DFT results

DFT (PBEsol) gives Zr₆Si₂BC in #12 a heat of formation of -0.78 eV atom⁻¹.